First-principles data

| compound | space group | functional | net magnetic moment [μB per atom] |
|---|---|---|---|
| Mn-Fe-Co compound MnFe₂Co | P6̄m2 | DFT-r2SCAN | 2.66 |